Calculated properties

| Crystal | Theory | Remark | Eb of the adatom relative to the free atom (negative = bound) [eV] |
|---|---|---|---|
| Mg/Nb(110) (single adatom) | r2SCAN+rVV10 | this method missed its lab check on metal adatoms | -2.034 |
| a single H adatom on bare TiC(100) | rev-vdW-DF2 | not checked against measurements | -2.884 |
| lone Co adatom on Co(0001) precovered with 0.25 ML of Cl | r2SCAN+rVV10 | this method missed its lab check on metal adatoms; the adatom is metastable, as it's lower once it enters or rearranges the surface; the added element's arrangement is assumed | -3.830 |
| a single S adatom on Hf(0001) | GGA-PBEsol | not checked against measurements | -6.993 |